Computed values

Within transition-state theory on optB88-vdW//r²SCAN+rVV10, the reaction MoF6 → MoF5* + F* on aminated monoclinic HfO₂(001) with 3.8 × 10¹⁴ cm⁻² bridging NH₂ and 3.8 × 10¹⁴ cm⁻² bridging OH (1.06 nm² surface unit cell, gas-phase pressure of 10 Pa) (remark: r2SCAN+rVV10 missed its lab check on sticking probabilities; includes a surface proton's move; other bonds change too; the slab has a lower form) is found to have an Arrhenius activation energy Ea with the adsorbed state as initial state, T = 250 °C of 0.27 eV, a common logarithm of the forward reaction rate coefficient (per second, from the adsorbed state) at 250 °C of 10.2 and a log10(forward TOF / s⁻¹) at 250 °C, without the back reaction of 4.2.